Crystal & Symmetry & Method & Result \\
\hline
FeCo$_{2}$Pd & P4/mmm & WC & density of states within about 0.2 eV of the Fermi energy 0.909 states/eV per atom; mean Fermi velocity ⟨v$_{F}$⟩ 3.448 10⁵ m/s; spin polarization around the Fermi energy -63.55 %; highest spin magnetic moment among all atomic sites 2.740 Bohr magnetons \\
MoPd$_{4}$ & I4/m & WC & density of states within about 0.2 eV of the Fermi energy 0.837 states/eV per atom \\